Simulation summary

formula  expt.  theory  result
L12 hafnium trialuminide  HfAl3 (I4/mmm): density 6.31 g/cm³ (X-ray)  r2SCAN  density 6.43 g/cm³; energy above competing phases 30 meV/atom; cohesive energy 4.69 eV/atom; states at Fermi level 0.41 per eV per atom
I4/mcm BaTe2(112) on P4mm BaTiO3(110)  -  r2SCAN+rVV10  work of separation 0.999 J/m²; shortest distance across 2.48 Å; interface dipole -0.0665 eV